alpha-Al2O3 (#167), pair made of substitutional Y on the Al site and the O vacancy (Y_Al–V_O), spin state with total moment 0 μB for defect charge +2 and 1 μB for defect charge +1, metastable form of the defect at charge +2; hybrid DFT (HSE06) (remark: such barriers missed their lab check, and real ones can be far lower); height of the crossing point above the initial-state minimum in the configuration coordinate diagram, electron capture at q = +2 2.47 eV; electron capture barrier from Marcus theory (initial charge state +2) 2.14 eV; classical hole capture barrier at charge +1 from the configuration coordinate diagram 0.72 eV; Marcus barrier for valence-band hole capture by the +1 charge state 0.66 eV
AsGa, pair made of the Ga vacancy and a H interstitial (V_Ga–H_i), total magnetic moment 1 μB for q = -1 and 0 μB for q = -2; HISS (remark: the carrier changes its orbital on the way; from an extrapolated curve; such barriers missed their lab check, and real ones can be far lower); height of the crossing point above the initial-state minimum in the configuration coordinate diagram, electron capture at q = -1 0.31 eV
beta-Ga2O3 (#12), pair made of substitutional N on the O site and a H interstitial (N_O–H_i), O site with Ga coordination number 3 and average bond distance 1.87 Å, supercell moment 1 μB for charge +1, 0 μB for charge 0, metastable atomic arrangement for charge +1; hybrid DFT (HSE06) (remark: one charge is never the lowest (negative U); the host also self-traps holes; from an extrapolated curve; such barriers missed their lab check, and real ones can be far lower); classical hole capture barrier at charge 0 from the configuration coordinate diagram 0.13 eV; Marcus barrier for valence-band hole capture by the 0 charge state 0.17 eV
GaInO4Zn (#10), pair made of substitutional Sn on the Ga site and the Ga vacancy (Sn_Ga–V_Ga), ordered-cation model, N↑ − N↓ equivalent to 1 μB at q = -1 and 0 μB at q = -2; HISS (remark: one charge is never the lowest (negative U); from an extrapolated curve; such barriers missed their lab check, and real ones can be far lower); classical hole capture barrier at charge -2 from the configuration coordinate diagram 0.17 eV
cuprite Cu2O, substitutional Cl on the O site (Cl_O), spin state with total moment 1 μB for defect charge 0 and 0 μB for defect charge -1, metastable form of the defect at charge 0; DFT (r2SCAN) (remark: it has rearranged away from the named sites; one charge is never the lowest (negative U); from an extrapolated curve; such barriers missed their lab check, and real ones can be far lower); classical hole capture barrier at charge -1 from the configuration coordinate diagram 0.15 eV
Si, pair made of a C substitutional and a Cl interstitial (C_Si–Cl_i), total magnetic moment 0 μB for q = +1 and 1 μB for q = 0; HISS (remark: from an extrapolated curve; such barriers missed their lab check, and real ones can be far lower); height of the crossing point above the initial-state minimum in the configuration coordinate diagram, electron capture at q = +1 0.01 eV; electron capture barrier from Marcus theory (initial charge state +1) 0.00 eV; Marcus barrier for valence-band hole capture by the 0 charge state 1.12 eV
rutile O2Ti (#136), substitutional Ir on the Ti site (Ir_Ti), total magnetic moment 3 μB for q = +2 and 2 μB for q = +1; HISS (remark: depends on the cell's size; the host also self-traps holes; such barriers missed their lab check, and real ones can be far lower); classical hole capture barrier at charge +1 from the configuration coordinate diagram 0.04 eV; Marcus barrier for valence-band hole capture by the +1 charge state 0.03 eV
monoclinic O2Zr (#14), substitutional Pd on the Zr site (Pd_Zr), spin state with total moment 1 μB for defect charge -1 and 0 μB for defect charge -2, metastable form of the defect at charge -1; HISS (remark: the carrier changes its orbital on the way; from an extrapolated curve; such barriers missed their lab check, and real ones can be far lower); height of the crossing point above the initial-state minimum in the configuration coordinate diagram, electron capture at q = -1 0.84 eV
ordered Hf0.5Zr0.5O2 (#7), pair made of substitutional Sc on the Hf site and the O vacancy (Sc_Hf–V_O), at an O site coordinated by 2 Hf and 1 Zr (mean distance 2.11 Å), magnetic moment 1 μB in charge state +2 and 0 μB in charge state +1; DFT (r2SCAN) (remark: one charge would lose its carrier to a band; the host also self-traps holes; from an extrapolated curve; such barriers missed their lab check, and real ones can be far lower); classical hole capture barrier at charge +1 from the configuration coordinate diagram 0.35 eV; Marcus barrier for valence-band hole capture by the +1 charge state 0.36 eV
GaP, substitutional Sb on the Ga site (Sb_Ga), total magnetic moment 0 μB for q = +2 and 1 μB for q = +1; HISS (remark: from an extrapolated curve; such barriers missed their lab check, and real ones can be far lower); height of the crossing point above the initial-state minimum in the configuration coordinate diagram, electron capture at q = +2 1.20 eV
O4SiZr (#141), O vacancy (V_O), total magnetic moment 0 μB for q = 0 and 1 μB for q = -1; HISS (remark: such barriers missed their lab check, and real ones can be far lower); height of the crossing point above the initial-state minimum in the configuration coordinate diagram, electron capture at q = 0 0.00 eV; electron capture barrier from Marcus theory (initial charge state 0) 0.00 eV
AlN, substitutional Ir on the Al site (Ir_Al), total magnetic moment 1 μB for q = -3 and 0 μB for q = -4; hybrid DFT (HSE06) (remark: an unsure charge correction; such barriers missed their lab check, and real ones can be far lower); height of the crossing point above the initial-state minimum in the configuration coordinate diagram, electron capture at q = -3 0.21 eV; electron capture barrier from Marcus theory (initial charge state -3) 0.19 eV
beta-N4Si3, pair made of substitutional Al on the Si site and a H interstitial (Al_Si–H_i), spin state with total moment 0 μB for defect charge 0 and 1 μB for defect charge -1, metastable form of the defect at charge 0; hybrid DFT (HSE06) (remark: a lower electronic state was found; one charge is never the lowest (negative U); the carrier changes its orbital on the way; one vibration describes it poorly; such barriers missed their lab check, and real ones can be far lower); classical hole capture barrier at charge -1 from the configuration coordinate diagram 0.00 eV
4H-SiC (P63mc), Si on C's site next to interstitial H, on the hexagonal site of C, net spin 0 μB at charge +1 and 1 μB at charge 0, in a metastable form at charge +1; hybrid DFT (HSE06) (remark: one charge is never the lowest (negative U); one vibration describes it poorly; such barriers missed their lab check, and real ones can be far lower); classical hole capture barrier at charge 0 from the configuration coordinate diagram 1.27 eV
zinc-blende Si0.5Ge0.5, pair made of substitutional C on the Si site and a H interstitial (C_Si–H_i), ordered alloy, total magnetic moment 1 μB for q = 0 and 0 μB for q = -1, metastable configuration for q = -1; hybrid DFT (HSE06) (remark: the same atoms are lower as another defect; from an extrapolated curve; such barriers missed their lab check, and real ones can be far lower); classical hole capture barrier at charge -1 from the configuration coordinate diagram 0.46 eV
InP, substitutional Pd on the In site (Pd_In), total magnetic moment 2 μB for q = -1 and 1 μB for q = -2; hybrid DFT (HSE06) (remark: the spin is unsure; such barriers missed their lab check, and real ones can be far lower); height of the crossing point above the initial-state minimum in the configuration coordinate diagram, electron capture at q = -1 0.00 eV; electron capture barrier from Marcus theory (initial charge state -1) 0.01 eV; Marcus barrier for valence-band hole capture by the -2 charge state 1.66 eV
monoclinic HfO2 (P21/c), interstitial H next to interstitial O, net spin 1 μB at charge -2 and 0 μB at charge -3, in a metastable form at charge -2; hybrid DFT (HSE06) (remark: one charge is never the lowest (negative U); the pair isn't bound at some charges; such barriers missed their lab check, and real ones can be far lower); height of the crossing point above the initial-state minimum in the configuration coordinate diagram, electron capture at q = -2 0.08 eV; electron capture barrier from Marcus theory (initial charge state -2) 0.17 eV
wurtzite GaN (P63mc), As on N's site next to F on N's site, net spin 1 μB at charge +1 and 0 μB at charge 0; hybrid DFT (HSE06) (remark: one charge is never the lowest (negative U); from an extrapolated curve; such barriers missed their lab check, and real ones can be far lower); classical hole capture barrier at charge 0 from the configuration coordinate diagram 0.42 eV
cubic In2O3, pair made of a H interstitial and an O self-interstitial (H_i–O_i), spin state with total moment 1 μB for defect charge +2 and 0 μB for defect charge +1, metastable form of the defect at charge +1; HISS (remark: the pair isn't bound at some charges; the host also self-traps holes; such barriers missed their lab check, and real ones can be far lower); classical hole capture barrier at charge +1 from the configuration coordinate diagram 0.03 eV; Marcus barrier for valence-band hole capture by the +1 charge state 0.03 eV
OZn, pair made of substitutional In on the Zn site and the Zn vacancy (In_Zn–V_Zn), total magnetic moment 2 μB for q = +1 and 1 μB for q = 0; DD-r2SCAN (remark: from an extrapolated curve; such barriers missed their lab check, and real ones can be far lower); height of the crossing point above the initial-state minimum in the configuration coordinate diagram, electron capture at q = +1 0.47 eV; classical hole capture barrier at charge 0 from the configuration coordinate diagram 0.01 eV
cubic O3Y2 (#206), substitutional Zn on the Y site (Zn_Y), on Y bonded to 6 O at 2.28 Å on average, magnetization 1 μB per cell at charge -2 and 0 μB per cell at charge -3; hybrid DFT (HSE06) (remark: it has rearranged away from the named sites; one charge is never the lowest (negative U); such barriers missed their lab check, and real ones can be far lower); height of the crossing point above the initial-state minimum in the configuration coordinate diagram, electron capture at q = -2 0.16 eV; electron capture barrier from Marcus theory (initial charge state -2) 0.14 eV
quartz (O2Si) (#154), pair made of substitutional S on the O site and a H interstitial (S_O–H_i), spin state with total moment 1 μB for defect charge 0 and 0 μB for defect charge -1, metastable form of the defect at charge -1; DFT (r2SCAN) (remark: one charge is never the lowest (negative U); the carrier moves to other atoms on the way, and a lower barrier may exist; one vibration describes it poorly; such barriers missed their lab check, and real ones can be far lower); classical hole capture barrier at charge -1 from the configuration coordinate diagram 1.44 eV; Marcus barrier for valence-band hole capture by the -1 charge state 0.24 eV
MgO, substitutional Co on the Mg site (Co_Mg), total magnetic moment 1 μB for q = +2 and 0 μB for q = +1; HISS (remark: the spin is unsure; such barriers missed their lab check, and real ones can be far lower); classical hole capture barrier at charge +1 from the configuration coordinate diagram 0.03 eV; Marcus barrier for valence-band hole capture by the +1 charge state 0.03 eV
fluorite CaF2, Ca vacancy (V_Ca), total magnetic moment 1 μB for q = -1 and 0 μB for q = -2; DD-r2SCAN (remark: one vibration describes it poorly; such barriers missed their lab check, and real ones can be far lower); height of the crossing point above the initial-state minimum in the configuration coordinate diagram, electron capture at q = -1 1.44 eV; electron capture barrier from Marcus theory (initial charge state -1) 2.24 eV; Marcus barrier for valence-band hole capture by the -2 charge state 0.02 eV